First-principles data

compound & space group & case & method & remark & result \\
\hline
Al replacing In near the interface of an amorphous HfO2 layer on amorphous In3GaZn2O8 & - & d_int = 3.3 Å (in a-In3GaZn2O8, from interface #1) & HISS & one site in one model; a metastable level in HSE06; includes a wider rearrangement of the stack; the same calculation in HSE06 missed its lab check & E(+2/+1) − EV, with EV of amorphous In3GaZn2O8 1.86 eV \\
clean copper (111) surface & - & reaction Si2Cl6 → Si(SiCl3)Cl2* + Cl*, 0.88 nm² of surface per supercell & rev-vdW-DF2//r²SCAN+rVV10 & r2SCAN+rVV10 missed its lab check on barriers; a lower, reacted state exists & activation energy from the adsorbed state 0.75 eV \\
Ti2Ni-type Hf2Co & - & r2SCAN-optimized geometry & r²SCAN + spin-orbit coupling & - & average Fermi velocity 1.65 ×10⁵ m/s \\
cubic CeO2 (cerium(IV) oxide) & Fm-3m & fluorite, sheared on the (111) plane in the [11-2] direction, all other stresses relaxed to zero & DFT (r2SCAN) & - & min. phonon freq. (17.5% shear strain, small-supercell q-points, excl. Γ acoustic modes, imaginary if < 0) 0.39 THz \\
bare buckled-dimer Si(100)-p(2×2) surface & - & band of the rock of CH3 bonded to N (mixed with the rock of CH3 bonded to C; rock of CH2 bonded to C and N; the higher in wavenumber of 2 such; 3 modes per cell) at the reacting site after the step Hf(NEtMe)4 → Hf(NEtMe)3* + NEtMe*, computational cell 1.2 nm² in area & r²SCAN+rVV10 & the product may have lower forms & contribution of the assigned motion to the band 31 % \\
TiAl growth by thermal ALD from alternating pulses of TiBr4 (first) and Al(C2H5)3 (second) on a γ-TiAl(110) substrate with Al termination & - & doses: 10 Pa for 2 s then 100 Pa for 10 s, with 5 s purges & a mean-field microkinetic model on optB88-vdW//rev-vdW-DF2 (worse than guessing on published processes) & this model missed its lab check; saturation is unsure, as dense layers rebuild the surface; the cycles deposit an excess of the co-reactant's metal, with solid C favoured; the amount may depend on the film's assumed reach; the co-reactant alone keeps depositing its own metal & net Al gain per ALD cycle at a substrate temperature of 400 °C 9.1 atoms/nm²; net Ti gain per ALD cycle at a substrate temperature of 400 °C 0.00 atoms/nm² \\
wurtzite Al0.67Sc0.33N with 4.17% of the anions replaced by As & - & σ = 0, single SQS configuration, Al32Sc16N46As2 & r²SCAN+rVV10 & - & low-frequency dielectric constant for E ⊥ c, clamped cell 10.00; ε∥(0) for E ∥ c at fixed strain 12.85 \\
wurtzite AlN with 4.17% of the anions replaced by P & - & σ = 0, Al48P2N46 supercell & r²SCAN+rVV10 & - & low-frequency dielectric constant for E ⊥ c, clamped cell 8.09; ε∥(0) for E ∥ c at fixed strain 9.88 \\